## reaction Ru(cymene)(tmm)* → Ru(cyclo[C(CH(CH3)2)CHCHC(CH2)CHCH])(tmm)* + H* on Ru(0001) precovered with 5.0 H per nm², 1.59 nm² cell, cymene: p-cymene, tmm: trimethylenemethane
harmonic transition-state theory on RPBE//rev-vdW-DF2 results
remark: the search may have missed a lower arrangement of the layer; may be too fast, as any rise to the separated fragments isn't counted; the reactant is unbound in this method, so this means little
log10 of the forward rate constant in s⁻¹ (200 °C): 10.9
log10 of the forward rate constant in s⁻¹ (300 °C): 11.2
log10 of the forward rate constant in s⁻¹ (400 °C): 11.5

## F-terminated Si(100)-(2×1) (one F per dimer atom), C atom (bonded to H and 2 C; one of 3 alike) of intact adsorbed pyridine, surface concentration Γ = 0.85 nm⁻²
HSE06 ΔSCF on r²SCAN+rVV10 geometries results
remark: not checked against measurements; at best metastable, as a reacted form is lower; less sure, as electrons probably drifted into a level that the hole pulls down
core-level C 1s binding-energy shift (relative to C bonded to H and 2 C in gaseous pyridine, 1.39 and 1.39 Å from its heavy neighbours): 1.09 eV

## the gas-phase dissociation SiMe(CF3)⁺ → SiMe⁺ + CF3
ωB97M-V//ωB97X-D3(BJ) results
remark: not checked against measurements
dissociation energy at 0 K: 1.17 eV

## surface reaction H2O_ads + Cl_ads → HCl_ads + OH_ads on Si-terminated tetragonal MoSi2(112)
optB88-vdW//rev-vdW-DF2 results
remark: the same calculation in rev-vdW-DF2 missed its lab check; a lower minimum lies just before the saddle; the top lies below the separated reactants or products
activation barrier from the separately adsorbed reactants: 0.26 eV

## wz-CoO(0001) with 5.7 bridging OH nm⁻², as a model of the native oxide on cobalt, full inhibitor layer of aniline (bound by aniline + OH* → C6H6N* + H2O), A = 1.40 nm², θ = 3.6 molecules nm⁻²
r²SCAN+rVV10 results
fraction of the surface covered by the molecules' van der Waals spheres: 0.86
diameter of the widest opening: 2.7 Å
mean height of the molecules' top atoms above the surface: 4.3 Å

## Cl at the Ir(111)/3C-SiC(111) coincidence interface with Si-terminated SiC, one solute per 0.77 nm² of interface, lattice-matched at 4:3 surface cells with a 30° twist, mismatch strain of 1.9% and 1.9% taken up by SiC
r2SCAN results
remark: not checked against measurements; an idealized interface, with no sites tried inside the SiC; the conductor would break within itself first
free-surface segregation energy from a substitutional site in bulk Ir (negative if bound) (solute on the Ir fracture surface): -6.30 eV

## bulk Mo [Im-3m], etch reaction Mo(s) + CO(g) → Mo(CO)(g)
rev-vdW-DF2//r²SCAN+rVV10 results
remark: only r2SCAN+rVV10 has a lab check's verdict
overall reaction energy per atom removed: 5.62 eV

## initially bare Ir(111), after adsorbing 15.7 F per nm², reaction 1/2 F2(g) → F(surface), 0.76 nm² cell
RPBE//r²SCAN+rVV10 results
remark: r2SCAN+rVV10 missed its lab check
mean reaction energy (from zero up to this coverage): -2.03 eV
mean reaction energy (from 11.8 per nm² up to this coverage): -1.96 eV

## rutile (TiO2), Al_{i} defect
DD-RSH-CAM results
remark: this charge state isn't settled
distance from the Al atom to its nearest neighbour, O (charge +3): 1.76 Å
distance from the Al atom to its nearest neighbour, O (charge +2): 1.76 Å

## initially bare CoSi2(111), ending in a Si-Co-Si trilayer, after adsorbing 16.4 F per nm², reaction HF(g) → F(surface) + 1/2 H2(g), surface area of 1.10 nm² per cell
r²SCAN+rVV10 results
remark: not checked against measurements; a rebuilt layer, which a real surface needn't reach; r2SCAN+rVV10's magnetism here may be an artefact
mean reaction energy (from zero up to this coverage): -1.38 eV

## aqueous H2O2 etch step on an oxidized Ti nitride surface (cluster Ti(OH)3-NHTi(OH)3, Ti-N bond broken, O-O bond kept), 3 additional explicit H₂O, etchant at 1 mol L⁻¹, path starting with binding of the new group at the metal center
r²SCAN-D4/SMD//B3LYP-D4 results
remark: this method missed its lab check; the metal has fewer neighbors than in many solids, so may react far more easily than its film; the metal may hold too few waters; ωB97M-V's barriers on metals are below measured ones; forms with a further bridge, which can be much lower, were left out
Gibbs energy barrier at 25 °C (largest rise from the reactants or any minimum reached first): 43.0 kJ/mol
log10 of the Eyring rate per bond in s⁻¹ (25 °C, 1 mol/L of etchant): 5.3

## Pca21-phase Hf0.5Zr0.5O2 doped with 12.5% Al and 6.25% Ti (cation-site basis) and containing 3.12% compensating O vacancies (O-site basis), zero pressure, one Hf13Zr13Al4Ti2O62 SQS
r²SCAN+rVV10 results
remark: a more distorted form of the stress-free polar phase is lower
mean Born effective charge of Al: 3.33 e
mean Born effective charge of Hf: 5.14 e
mean Born effective charge of Zr: 5.26 e
mean Born effective charge of Ti: 5.12 e
mean Born effective charge of O: -2.56 e

## tungstenite (WS2) [P6_3/mmc], I_{S} defect
DD-RSH-CAM results
remark: a charge may not be stable; this method missed its lab check
transition level above valence band (0/-1): 1.53 eV
transition level below conduction band (0/-1): 0.09 eV

## amorphous In-Ga-Zn oxide (In:Ga:Zn = 1:3:6), O atom (neighbours Ga at 1.76 Å (which has 3 O), In at 2.08 Å (5 O), Zn at 2.11 Å (4 O); 3.23 Å from the defect) at an O vacancy (charge +2; the missing O was bonded to 2 Ga and 2 Zn; nearest metals Zn at 2.4 Å, Ga at 2.4 Å, Zn at 2.5 Å, Ga at 3.0 Å and Zn at 3.1 Å), 1 eV broadening, energy scale calibrated to ZnO's measured peak
r²SCAN with half a core hole results
remark: such values missed their lab check; a learned potential made the glass
onset of the O K-edge absorption (where the cross-section reaches 0.25 Mb): 531.03 eV
centroid of the O K-edge absorption (over 528 to 548 eV): 538.58 eV
peak energy of the O K-edge absorption (1st of 4 peaks): 532.6 eV
peak energy of the O K-edge absorption (2nd of 4 peaks): 535.2 eV
peak energy of the O K-edge absorption (3rd of 4 peaks): 540.9 eV
peak energy of the O K-edge absorption (4th of 4 peaks): 544.7 eV

## Cu [Fm-3m], decohesion at a (111) layer of silicon atoms substituting for copper, Si areal density 4.52 nm⁻², i.e. 1 per 4 in-plane primitive cells, uncharged cell, interlayer spacing 2.06 Å at the cut
r2SCAN results
remark: not checked against measurements
relaxed work of separation (both faces together): 2.79 J/m²

## gas-phase dissociative electron attachment e⁻ + Rh(MeCp)(C2H4) → Rh(MeCp)⁻ + C2H4
B2GP-PLYP-D3(BJ)//ωB97X-D3(BJ) results
remark: not checked against measurements
thermochemical threshold energy at 0 K: 1.65 eV

## the gas-phase reaction PdCp(allyl) → PdCp + allyl
a collision-limit estimate on CCSD(T)//PBE0-D3(BJ) results
remark: not checked against measurements; a structure keeps a stray imaginary mode; the program warned about an electronic state
log10 of an upper bound on the high-pressure rate constant in s⁻¹ (200 °C): -16.4
log10 of an upper bound on the high-pressure rate constant in s⁻¹ (300 °C): -10.0
log10 of an upper bound on the high-pressure rate constant in s⁻¹ (400 °C): -5.5

## α-Al2O3 [R-3c], Fe on Al's site, charge 0, spin 5/2, about C3 symmetry, nucleus: Al with 6 O at 1.86 to 1.97 Å, 2.71 Å from the atom with the most spin
DD-PBE0 on HSE06 geometries results
remark: the isotropic part lacks core polarization
isotropic ²⁷Al hyperfine coupling a: -0.21 MHz
axial ²⁷Al hyperfine coupling b (A∥ = a + 2b): 0.90 MHz

## amorphous SiO2 with a surface Si-CH3 density of 4.1 nm⁻², S atom (in a molecule with no bond to the surface; bonded to 3 O and C) of intact adsorbed MeSO3H, surface concentration Γ = 0.69 nm⁻²
HSE06 ΔSCF on r²SCAN+rVV10 geometries results
remark: its lab check passed, but had no case like this; one small patch, and a learned potential made the glass
core-level S 2p3/2 binding energy (from the vacuum level of the adsorbate-free surface, calibrated to one measured line): 173.45 eV

## rutile TiO2 with 1 Mg_Ti and 1 V_O per 8-f.u. cell, lowest-energy config. found, stress = 0, SG Cm, ideal rutile axes, a ≤ b
PBEsol results
remark: the same calculation in PBEsol on the r2SCAN+rVV10 structure missed its lab check
optical permittivity along a: 6.00
optical permittivity along b: 6.00
optical permittivity along c: 6.83

## the gas-phase dissociative ionization e⁻ + CoMe(CO)3 → CoMe(CO)2⁺ + CO + 2 e⁻
PBE0-D3(BJ)//ωB97X-D3(BJ) results
remark: not checked against measurements; the double hybrid and the other functionals disagree; a ground state's spin is unsure
thermochemical threshold energy at 0 K: 8.72 eV

## amorphous Si3N4 with NH2 and NH surface densities of 4.3 and 4.3 nm⁻², respectively, F atom (bonded to B; one of 3 alike) of intact adsorbed BF3, surface concentration Γ = 0.86 nm⁻²
r²SCAN+rVV10 results
remark: one small patch, and a learned potential made the glass; the surface is metastable, as it has a lower form
bond length F-B: 1.39 Å
height above the adsorbate-free surface's top heavy atom: 0.5 Å

## slab model of the antipolar orthorhombic Pbca ZrO2 (100) surface (free-standing, 6 cation layers), indexing cell: 10.1 × 5.3 × 5.1 Å, surface substitution: O → 2 F, count on each face: 2 per 27 Å² cell
PBEsol on r²SCAN+rVV10 geometries results
remark: not checked against measurements
surface energy (mean of both faces, relative to the crystal and free HF and H2O at 0 K): -0.94 J/m²
energy relative to the bulk monoclinic (P21/c) phase and free HF and H2O at 0 K: -221.5 meV per cation
energy of the crystal that it was cut from relative to the bulk monoclinic (P21/c) phase: 41.0 meV per cation
energy change from the bare film (per O replaced by 2 F, taking up HF and giving off H2O, negative if favorable): -2.229 eV
magnitude of the difference between its faces' vacuum levels: 0.00 eV

## AlH(Me-amd) on Ni(111), Me-amd: N,N'-dimethylacetamidinate
rev-vdW-DF2 results
remark: some starts fell apart, so it may be short-lived
net Bader charge on the adsorbate: 0.39 e
work function change on adsorption (one adsorbate per 0.85 nm²): -1.16 eV
highest harmonic wavenumber of the adsorbate: 3042 cm-1

## gaseous Ti(CF3)(OMe)3⁻, doublet, anion of: trimethoxo(trifluoromethyl)titanium
ωB97X-D3(BJ) results
Hirshfeld charge on the Ti atom: 0.46 e
Hirshfeld charge on the trifluoromethyl ligand: -0.44 e
least positive Hirshfeld charge on one methoxo ligand: -0.37 e
most positive Hirshfeld charge on one methoxo ligand: -0.32 e
Hirshfeld spin population on the Ti atom: 0.89
Hirshfeld spin population on the trifluoromethyl ligand: 0.04

## AlN(10-10), with one OH on each top Al and one H on each top N, after adsorbing 8.6 HF per nm², removal of one surface atom as NH3(g), 0.93 nm² cell
RPBE//r²SCAN+rVV10 results
remark: not checked against measurements; a rebuilt layer, which a real surface needn't reach; an upper bound; the starting surface has a lower form
removal energy (at the easiest site found, with any ligands taken from the surface): 0.16 eV

## SiH3SiHSiH3* decomposition to SiH3SiH* + SiH3* on an Si-terminated IrSi(011) slab with axes labelled so that b < a < c
RPBE//rev-vdW-DF2 results
remark: not checked against measurements; an adsorbate has partly split
reaction energy (each species adsorbed separately): -0.64 eV

## an N vacancy near the interface of pseudomorphic Al0.25Ga0.75N on GaN(0001), 3.6 Å into the GaN from interface 2, the N face, (000-1), of GaN against Al0.25Ga0.75N, at a site bonded to 4 Ga
HSE06 results
remark: one site in one model; this method missed its lab check
transition level above valence band of GaN (+3/+1): 0.47 eV
transition level below conduction band of GaN (+3/+1): 2.74 eV
transition level above valence band of Al0.25Ga0.75N (+3/+1): 0.65 eV
transition level below conduction band of Al0.25Ga0.75N (+3/+1): 3.06 eV
transition level above valence band of GaN (+1/0): 3.08 eV
transition level below conduction band of GaN (+1/0): 0.13 eV

## gaseous ReH2, name: rhenium dihydride
ωB97M-V//ωB97X-D3(BJ) results
remark: a ground state's spin is unsure
electronic energy of the quartet relative to the sextet: 0.06 eV

## clean TiN(100), C atom (bonded to H, O and C, and to Ti of the surface) of intact adsorbed butanal, surface concentration Γ = 0.86 nm⁻²
r²SCAN ΔSCF on r²SCAN+rVV10 geometries results
remark: not checked against measurements
core-level C 1s binding-energy shift (relative to C bonded to H, O and C in gaseous butanal, after adding the adsorbate-free surface's work function): -6.42 eV
initial-state part of the C 1s shift (relative to C bonded to H, O and C in gaseous butanal, after adding the adsorbate-free surface's work function): -2.81 eV
final-state (screening) part of the C 1s shift (relative to C bonded to H, O and C in gaseous butanal, after adding the adsorbate-free surface's work function): -3.61 eV

## O vacancy in the near-interface region of SiO2 on polar-face 4H-SiC, 5.0 Å into a-SiO2 from interface 1, SiO2/4H-SiC(0001) (Si face), 2 Si neighbors
HSE06 results
remark: one site in one model; this method missed its lab check
isotropic Si-29 hyperfine coupling of the atom with the most spin (charge state +1): -390.4 MHz

## amorphous In-Ga-Zn oxide (In:Ga:Zn = 5:1:6), O atom (bonded to 1 In and 3 Zn; 2.87 Å from the defect) at interstitial H (charge -1; as a hydroxyl; nearest metals In at 2.2 Å, Zn at 2.4 Å, Zn at 2.5 Å, In at 2.5 Å and In at 2.9 Å)
LAK on r²SCAN geometries results
remark: such values missed their lab check; a learned potential made the glass; metals trap two of the electrons, and in HSE06 such forms are almost never as stable as charge +1; includes a lasting rearrangement of the glass
quadrupole coupling C_Q of ¹⁷O: 2.28 MHz